Simulation summary

Li₄MgMnO₆ in C2, #5 by r2SCAN+U => formation energy -2.01 eV per atom
La6InSb2Te3 in C2/m by r2SCAN+rVV10 => states at Fermi level with spin-orbit coupling 0.38 per eV per atom
ScPd₄Au₄ in I4/mmm, #139 by r2SCAN meta-GGA => shear modulus 51.3 GPa, Young's modulus 139 GPa, Poisson ratio 0.36, density 14.2 g/cm³, hydrostatic bulk modulus 161 GPa, universal anisotropy index 0.62
C₂₂H₁₆AgN₂O₈S₈ in P-1, #2 by r2SCAN+rVV10 => volume 11.4 Å³ per atom